At the r²SCAN+rVV10 level, bis(ethylcyclopentadienyl)ruthenium adsorbed on a full inhibitor layer of hexafluoroacetylacetone (enol) (bound by Hhfac → C5HO2F6* + ½ H2; 2.7 per nm²), less one molecule per cell, on bare Cu(111) (1.48 nm² cell) (remark: the inhibitors move aside, over an unknown barrier) shows a shortest distance from the molecule's C to the surface's Cu of 2.55 Å, a height of the precursor Ru atom above the topmost heavy atom of the undisturbed layer of -0.6 Å and a Bader charge of the adsorbate of 0.12 e.